DFT results

Task: estimate the r2SCAN+rVV10//rev-vdW-DF2 result for the H-transfer step from adsorbed CH3CH(CH3)CH3 to the Ru(0001) surface, CH3CH(CH3)CH3* → CH3C(CH3)CH3* + H* (remark: not checked against measurements).
Answer: reaction energy E_rxn, non-interacting separate adsorbates -0.12 eV

Q: What does rev-vdW-DF2 give for Al(C2H5)I2(a) → AlI2(a) + C2H5(a) at the Al-terminated Al3Ti(110) surface (remark: this method puts whole depositions too far uphill)?
A: The reaction energy E_rxn, non-interacting separate adsorbates is 0.21 eV.

Q: What does HSE06-D3(BJ)//r2SCAN+rVV10 give for the reaction O-H* + Mo(cht)(CO)3 → O-Mo(CO)3(cht·H)* (Mo(cht)(CO)3 = tricarbonyl(cycloheptatriene)molybdenum) on β-Si3N4(0001) with 6.0 × 10¹⁴ cm⁻² OH and 6.0 × 10¹⁴ cm⁻² NH (1.50 nm² periodic slab model) (remark: not checked against measurements; the slab has a lower form)?
A: The adsorbed-product state energy with respect to the isolated reactants is -0.53 eV.

Task: estimate the HSE06-D3(BJ)//r2SCAN+rVV10 result for the reaction O-H* + O-SiHCl2* → (O)2SiHCl* + HCl (later ligand exchange; following O-H* + SiHCl3 → O-SiHCl2* + HCl; the grafted Si is bonded to one O of the surface) on α-phase Al2O3(0001) surface after hydroxylation, with an areal density of bridging OH of 15.3 nm⁻² (1.37 nm² simulation cell) (remark: not checked against measurements).
Answer: reaction energy ΔEr to the isolated products 0.61 eV, ΔE_rxn (adsorbed products, before desorption) 0.27 eV and ΔE_des of the gaseous product 0.34 eV

Task: estimate the r2SCAN+rVV10//rev-vdW-DF2 result for the reaction Ta(HBr)NBr2* → TaNBr2* + HBr* on N-terminated ε-TaN(10-11) (remark: this method puts whole depositions too far uphill).
Answer: reaction energy E_rxn, non-interacting separate adsorbates -0.78 eV

Task: estimate the RPBE//rev-vdW-DF2 result for CO* → C* + O* on O-precovered Mo(110) (10.7 O/nm²) (periodic surface cell of 1.12 square nanometres) (remark: not checked against measurements; the layer has a lower arrangement that the search missed).
Answer: reaction energy E_rxn, non-interacting separate adsorbates -0.89 eV

Task: estimate the r2SCAN+rVV10 result for the reaction Mo(PhEt)2 → Mo(PhEt)* + PhEt* (Mo(PhEt)2 = bis(ethylbenzene)molybdenum) at a full inhibitor layer of trimethoxy(propyl)silane (bound by Si(nPr)(OMe)3 → SiC5H13O2* + CH3O*; 1.7 per nm²), less one molecule per cell, on clean TiN(100) (1.78 nm² periodic slab model) (remark: not checked against measurements; its electronic state is in doubt).
Answer: adsorbed-product state energy with respect to the isolated reactants -1.13 eV

Task: estimate the r2SCAN+rVV10 result for the reaction Si-H* + BuSH → Si-SBu* + H2 (BuSH = butanethiol) on H-terminated Si(100)-(2×1), one H per surface dimer atom (1.18 nm² periodic slab model) (remark: not checked against measurements).
Answer: adsorbed-product state energy with respect to the isolated reactants -0.74 eV and ΔE_rxn (separated reactants → separated products) -0.75 eV

Q: What does PBE0-D3(BJ) on r2SCAN+rVV10 geometries give for the reaction Si-H + H2 → Si-H + H2 of one molecule with one Si-H bond in amorphous hydrogenated silicon carbonitride (a-SiCN:H) containing 39 at.% hydrogen (Si36N22C28H54 model) (lowest located in a site search for this bond type) (remark: the same calculation in r2SCAN+rVV10 missed its lab check on reaction energies; the glass is a bond-switching model; an exchange, so it measures only a rearrangement of the glass)?
A: The net reaction energy (zero at infinitely separated molecule and glass, byproduct evolved as free gas, exothermic negative) is -0.38 eV.

Q: What does rev-vdW-DF2 give for SiHF3* dissociation to SiF3* + H* on Si-terminated PtSi(011) (cell axes ordered b < a < c) (remark: not checked against measurements)?
A: The reaction energy E_rxn, non-interacting separate adsorbates is -1.18 eV.

Q: What does rev-vdW-DF2//r2SCAN+rVV10 give for the reaction Si2H6(g) → Si2H5* + H* (dissociative adsorption; Si2H5 goes to the Ge atom and H to the Si atom) at neighbouring atoms of two dimers in one row (bare Si and bare Ge) on clean Si(001)-(2×1) (2.36 nm² simulation cell) (remark: not checked against measurements; a state with two lone dangling bonds may have a lower, spin-polarized form)?
A: The product energy referenced to the separated reactants is -1.62 eV.

Task: estimate the HSE06-D3(BJ)//r2SCAN+rVV10 result for the reaction [C5H7O2]* + MoCl5 → Cl* + [C5H7O2]MoCl4* at a full inhibitor layer of acetylacetone (enol) (bound by Hacac + OH* → C5H7O2* + H2O; 3.1 per nm²) on amorphous Ta2O5 surface bearing 4.7 OH groups per nm² (1.27 nm² periodic slab model) (remark: not checked against measurements; in the adsorbed product the ligand only bridges to the surface; one patch of a glass that a learned potential made; the slab has a lower form).
Answer: adsorbed-product state energy with respect to the isolated reactants -0.65 eV

Q: What does rev-vdW-DF2//r2SCAN+rVV10 give for the reaction MeSH → SMe* + H* (by S-H scission; MeSH = methanethiol) on bare W(110) (1.13 nm² cell) (remark: not checked against measurements)?
A: The adsorbed-product state energy with respect to the isolated reactants is -3.17 eV.

Q: What does HSE06-D3(BJ)//r2SCAN+rVV10 give for the reaction O-H* + O-Hf(OMe)3* → (O)2Hf(OMe)2* + MeOH (later ligand exchange; following O-H* + Hf(OMe)4 → O-Hf(OMe)3* + MeOH; the grafted Hf is bonded to one O and two OH of the surface) on amorphous SiO2 with 4.1 OH per nm² (1.45 nm² cell) (remark: not checked against measurements; one patch of a glass that a learned potential made)?
A: The reaction energy ΔEr to the isolated products is 0.48 eV, the ΔE_rxn (adsorbed products, before desorption) is -0.13 eV and the ΔE_des of the gaseous product is 0.61 eV.

Q: What does RPBE//rev-vdW-DF2 give for the reaction Ru(chd)(CO)3* → Ru(chd)(CO)2* + CO* on Al-terminated RuAl(100) (chd: 1,3-cyclohexadiene) (remark: this method puts whole depositions too far uphill; an adsorbed state has a lower form, perhaps behind a barrier)?
A: The reaction energy E_rxn, non-interacting separate adsorbates is -1.41 eV.

Q: What does rev-vdW-DF2 give for *CH2OH → *CHOH + *H on the Al/Ir-terminated IrAl(110) facet (remark: not checked against measurements)?
A: The reaction energy E_rxn, non-interacting separate adsorbates is -0.28 eV.

Task: estimate the optB88-vdW//rev-vdW-DF2 result for the reaction NiCp(NO)* + H* → Ni(NO)* + CpH* on Si-terminated NiSi2(111) (remark: this method puts whole depositions too far uphill).
Answer: reaction energy E_rxn, non-interacting separate adsorbates -0.16 eV

Q: What does optB88-vdW//rev-vdW-DF2 give for the reaction Mo(HCl)(NH2)* → Mo(NH2)* + HCl* on Mo/N-terminated β-Mo2N(001) (remark: this method puts whole depositions too far uphill)?
A: The reaction energy E_rxn, non-interacting separate adsorbates is 0.03 eV.

Task: estimate the r2SCAN+rVV10//rev-vdW-DF2 result for Al(N(CH3)2)(Me-amd)(ads) → Al(N(CH3)2)(ads) + Me-amd(ads) on NiAl(110) (Al/Ni termination) (Me-amd: N,N'-dimethylacetamidinate) (remark: this method puts whole depositions too far uphill).
Answer: reaction energy E_rxn, non-interacting separate adsorbates 0.97 eV

Task: estimate the PBE0-D3(BJ) on r2SCAN+rVV10 geometries result for the reaction Si-N + NH3 → Si-NH2 + H-N of one molecule with one Si-N bond in amorphous SiN:H network in which H makes up 20% of the atoms (Si44N62H26 cell) (for a single 1.78 Å bond selected for its low transition-state energy, attacked Si coordinated by 1 H and 3 N, leaving N by 3 Si at 107° and 120° to that bond) (remark: the same calculation in r2SCAN+rVV10 missed its lab check on reaction energies; the glass is a bond-switching model).
Answer: energy of the product minus that of the free molecule plus the empty glass -0.81 eV

Q: What does RPBE//rev-vdW-DF2 give for CH2* → CH* + H* on Ir(111) precovered with 5.8 I/nm² (periodic surface cell of 1.03 square nanometres) (remark: not checked against measurements; an adsorbed state may be short-lived)?
A: The reaction energy E_rxn, non-interacting separate adsorbates is -0.60 eV.

Q: What does optB88-vdW//rev-vdW-DF2 give for the reaction cyclo[CH2CH2CH2CH2CH2CH2CHCH]* → cyclo[CH2CH2CH2CHCH2CH2CHCH]* + H* on Cu(111) (remark: not checked against measurements)?
A: The reaction energy E_rxn, non-interacting separate adsorbates is 1.16 eV.

Task: estimate the RPBE//rev-vdW-DF2 result for CH3C* → CH3* + C* on Ni(111) (remark: not checked against measurements).
Answer: reaction energy E_rxn, non-interacting separate adsorbates 1.31 eV

Q: What does RPBE//rev-vdW-DF2 give for the reaction Rh(cod)(Cp)* → Rh(cod)* + (Cp)* on Rh(111) (cod: 1,5-cyclooctadiene) (remark: this method puts whole depositions too far uphill)?
A: The reaction energy E_rxn, non-interacting separate adsorbates is -1.43 eV.